We ran PBEsol on Hf$_2$ZrTaSi$_8$ [C222] (remark: doubtful: it includes the strain energy of another functional's geometry) and found that its energy of mixing from HfZrSi4 and HfTaSi4 in the F222 structure is -3.575 meV/atom.